DFT results

Co-Ni compound Co3Ni5 [P2/m] by GGA-PBEsol => density of states N(E) averaged over approximately E_F ± 0.4 eV 1.171 states/eV per atom, spin polarisation in the vicinity of the Fermi level -66.20 %, maximum spin magnetic moment on a single atom 1.707 Bohr magnetons
AlGaMgSe2Te2 [P1], selenium-site antimony (site 1 of 2), 1 out of 10 by GGA-PBEsol (remark: doubtful) => calculated max. energy gap near E_F 0.804 eV
Zn6HgS5Se2 [Cm], sulfur-site arsenic (site 1 of 5), 1 out of 15 by HSE06 => substitution energy 2.7 eV
AgAt [F-43m], (110) facet, 9.4 Å thin film by HISS => ionization potential (IP) 6.4 eV
Pt2VSe4Te2 [C2/m] by PBEsol+DMFT => largest paramagnetic-state d-shell local moment at long times 2.041 Bohr magnetons, largest instantaneous d-electron local moment 2.492 Bohr magnetons
Y3PSb2 [I4/mmm] by HSE06 => density of states N(E) averaged over approximately E_F ± 0.2 eV 0.077 states/eV per atom
ordered In0.5Ga0.5Sn [P4/mmm] by EV93 (remark: doubtful: the k-mesh, or the interpolation on it, may be too coarse) => density of states N(E) averaged over approximately E_F ± 0.4 eV 0.406 states/eV per atom
uranium manganese phosphide (UMn4P2) [P4_2/mnm], (100) facet, 3.5 Å thin film by r²SCAN => density of states N(E) averaged over approximately E_F ± 0.2 eV 0.754 states/eV per atom, spin polarisation in the vicinity of the Fermi level 8.06 %, maximum spin magnetic moment on a single atom 3.735 Bohr magnetons
barium lanthanum copper sulfide (BaLaCuS3) [P2_1/m], (010) facet, 8.1 Å thin film by HSE06 => calculated band gap 2.6 eV
Ti-Co compound Ti6Co5 [Cmmm], neutral titanium interstitial, in the titanium-rich limit, using a cell of 33 atoms by SevenNet-0 (machine-learned potential) => E_form 0.0 eV
KAgInCl6 [C2], (100) surface, 10.4 Å film by LDA => calculated band gap 0.0 eV
ZnPrSbO [P4/nmm], (101) facet, 3.7 Å thin film by HSE06 (remark: doubtful) => calculated band gap 1.1 eV
Ba-Pd-Au-Zn compound Ba2PdAu3Zn4 [P-4m2], gold-site gallium (4-fold site), 1 out of 12 by r²SCAN => lattice parameter a 4.619 angstrom, c lattice constant 10.38 angstrom, mean dopant-site bond length (CN = 4) 2.547 angstrom, relative variation of the volume per atom -0.251 %
SrIr5Zn7 [C2], Ga substituting for Zn (next to 4 Ir and 6 Zn), 1 in 14 by PET-OMat-S (machine-learned potential) => substitution energy -0.3 eV
barium silver fluoride (BaAgF5) [P-1], neutral vacant fluorine site (site 3 of 5), supercell size: 28 atoms by r²SCAN => maximum host-atom displacement Δr_max 1.851 angstrom
ordered PtSSe0.6Te0.4 [P3m1], neutral selenium on the tellurium site (site 2 of 2), 45-atom simulation cell, with respect to the elemental phases by SCAN+rVV10 (remark: doubtful: it includes the strain energy of another functional's geometry) => E_form -0.2 eV